DFT results

Calculations on Mg3BN3 (P4/mmm) with r2SCAN meta-GGA (remark: doubtful) yield a hole effective mass m_h* harmonically averaged over directions of 1.037 m_0.
Calculations on RuAuSn4 (P4/mmm, no. 123) with HSE06 hybrid DFT (remark: without LO-TO splitting) yield a highest phonon wavenumber at q = 0 (without LO–TO splitting) of 189 cm-1.